- amorphous C47Si46H7 at 2.672 g/cm³: r2SCAN+rVV10 (remark: a learned potential made the glass; this method failed its lab check; its conductivities tend to be low) thermal conductivity at 300 K from Allen-Feldman theory 1.29 W/mK, thermal diffusivity α at 300 K 0.631 mm²/s
- amorphous Si-Al-O-N (cation ratio Si:Al = 59:41, N/(N+O) = 0.47): r2SCAN+rVV10 (remark: a learned potential made the glass; this method failed its lab check; its conductivities tend to be low) thermal conductivity at 300 K from Allen-Feldman theory 1.30 W/mK, thermal diffusivity α at 300 K 0.604 mm²/s
- amorphous In84Sn16 oxide: r2SCAN+rVV10 (remark: a learned potential made the glass; this method failed its lab check; its conductivities tend to be low) thermal conductivity at 300 K from Allen-Feldman theory 0.808 W/mK, thermal diffusivity α at 300 K 0.326 mm²/s
- amorphous TaSrOx (Ta:Sr = 61:39): r2SCAN+rVV10 (remark: a learned potential made the glass; this method failed its lab check; its conductivities tend to be low) thermal conductivity at 300 K from Allen-Feldman theory 0.580 W/mK, thermal diffusivity α at 300 K 0.273 mm²/s
- amorphous Si0.224C0.645N0.132:H (24 at.% H, mass density 1.893 g cm⁻³): r2SCAN+rVV10 (remark: a learned potential made the glass; this method failed its lab check; its conductivities tend to be low) thermal conductivity at 300 K from Allen-Feldman theory 0.825 W/mK, thermal diffusivity α at 300 K 0.501 mm²/s
- amorphous SnSiAlOx (Sn:Si:Al = 56:30:14): r2SCAN+rVV10 (remark: a learned potential made the glass; this method failed its lab check; its conductivities tend to be low) thermal conductivity at 300 K from Allen-Feldman theory 0.679 W/mK, thermal diffusivity α at 300 K 0.305 mm²/s
- amorphous yttrium silicon oxide (Si/(Y+Si) = 0.17): r2SCAN+rVV10 (remark: a learned potential made the glass; this method failed its lab check; its conductivities tend to be low) thermal conductivity at 300 K from Allen-Feldman theory 0.856 W/mK, thermal diffusivity α at 300 K 0.380 mm²/s
- amorphous Sn-In-Zn-O (cation ratio Sn:In:Zn = 52:38:10): r2SCAN+rVV10 (remark: a learned potential made the glass; this method failed its lab check; its conductivities tend to be low) thermal conductivity at 300 K from Allen-Feldman theory 0.813 W/mK, thermal diffusivity α at 300 K 0.327 mm²/s
- amorphous AlHfZrYOx (Al:Hf:Zr:Y = 72:12:9:7): r2SCAN+rVV10 (remark: a learned potential made the glass; this method failed its lab check; its conductivities tend to be low) thermal conductivity at 300 K from Allen-Feldman theory 1.11 W/mK, thermal diffusivity α at 300 K 0.448 mm²/s
- amorphous SiYLaOx (Si:Y:La = 50:29:21): r2SCAN+rVV10 (remark: a learned potential made the glass; this method failed its lab check; its conductivities tend to be low) thermal conductivity at 300 K from Allen-Feldman theory 0.678 W/mK, thermal diffusivity α at 300 K 0.325 mm²/s
- amorphous SnInAlZnOx (Sn:In:Al:Zn = 29:28:25:18): r2SCAN+rVV10 (remark: a learned potential made the glass; this method failed its lab check; its conductivities tend to be low) thermal conductivity at 300 K from Allen-Feldman theory 0.803 W/mK, thermal diffusivity α at 300 K 0.321 mm²/s
- amorphous Si0.165C0.835:H (15 at.% H, mass density 2.812 g cm⁻³): r2SCAN+rVV10 (remark: a learned potential made the glass; the glass is under strong stress; this method failed its lab check; its conductivities tend to be low) thermal conductivity at 300 K from Allen-Feldman theory 1.33 W/mK, thermal diffusivity α at 300 K 0.626 mm²/s
- amorphous InAlZnOx (In:Al:Zn = 59:32:9): r2SCAN+rVV10 (remark: a learned potential made the glass; this method failed its lab check; its conductivities tend to be low) thermal conductivity at 300 K from Allen-Feldman theory 0.771 W/mK, thermal diffusivity α at 300 K 0.312 mm²/s
- amorphous In-doped ZnO (21 cation % In): r2SCAN+rVV10 (remark: a learned potential made the glass; this method failed its lab check; its conductivities tend to be low) thermal conductivity at 300 K from Allen-Feldman theory 0.793 W/mK, thermal diffusivity α at 300 K 0.294 mm²/s
- amorphous As28Ge17Se55: r2SCAN+rVV10 (remark: a learned potential made the glass; this method failed its lab check; its conductivities tend to be low) thermal conductivity at 300 K from Allen-Feldman theory 0.144 W/mK, thermal diffusivity α at 300 K 0.108 mm²/s
- amorphous Al-Si-O-N (cation ratio Al:Si = 60:40, N/(N+O) = 0.5): r2SCAN+rVV10 (remark: a learned potential made the glass; this method failed its lab check; its conductivities tend to be low) thermal conductivity at 300 K from Allen-Feldman theory 1.37 W/mK, thermal diffusivity α at 300 K 0.609 mm²/s
- amorphous Ge–Sb–Te–Se (24 at.% Ge, 28 at.% Sb, 23 at.% Te and 25 at.% Se): r2SCAN+rVV10 (remark: a learned potential made the glass; this method failed its lab check; its conductivities tend to be low) thermal conductivity at 300 K from Allen-Feldman theory 0.158 W/mK, thermal diffusivity α at 300 K 0.121 mm²/s
- amorphous C:H (33 at.% H, mass density 2.654 g cm⁻³): r2SCAN+rVV10 (remark: a learned potential made the glass; the glass is under strong stress; this method failed its lab check; its conductivities tend to be low) thermal conductivity at 300 K from Allen-Feldman theory 1.78 W/mK, thermal diffusivity α at 300 K 0.905 mm²/s
- amorphous ZnSnGaOx (Zn:Sn:Ga = 51:28:21): r2SCAN+rVV10 (remark: a learned potential made the glass; this method failed its lab check; its conductivities tend to be low) thermal conductivity at 300 K from Allen-Feldman theory 0.816 W/mK, thermal diffusivity α at 300 K 0.310 mm²/s
- amorphous In67Ga14Zn11Al8 oxide: r2SCAN+rVV10 (remark: a learned potential made the glass; this method failed its lab check; its conductivities tend to be low) thermal conductivity at 300 K from Allen-Feldman theory 0.780 W/mK, thermal diffusivity α at 300 K 0.309 mm²/s
- amorphous AlSiMgPOx (Al:Si:Mg:P = 30:30:26:14): r2SCAN+rVV10 (remark: a learned potential made the glass; this method failed its lab check; its conductivities tend to be low) thermal conductivity at 300 K from Allen-Feldman theory 0.998 W/mK, thermal diffusivity α at 300 K 0.463 mm²/s
- amorphous AlMgO (atomic ratio Al:Mg:O = 28.6:14.3:57.1): r2SCAN+rVV10 (remark: a learned potential made the glass; this method failed its lab check; its conductivities tend to be low) thermal conductivity at 300 K from Allen-Feldman theory 1.50 W/mK, thermal diffusivity α at 300 K 0.605 mm²/s
- amorphous Ge–Te–Se (48 at.% Ge, 34 at.% Te and 18 at.% Se): r2SCAN+rVV10 (remark: a learned potential made the glass; this method failed its lab check; its conductivities tend to be low) thermal conductivity at 300 K from Allen-Feldman theory 0.169 W/mK, thermal diffusivity α at 300 K 0.124 mm²/s
- amorphous hafnium magnesium lanthanum oxide (Mg/(Hf+Mg+La) = 0.16, La/(Hf+Mg+La) = 0.05): r2SCAN+rVV10 (remark: a learned potential made the glass; this method failed its lab check; its conductivities tend to be low) thermal conductivity at 300 K from Allen-Feldman theory 0.829 W/mK, thermal diffusivity α at 300 K 0.326 mm²/s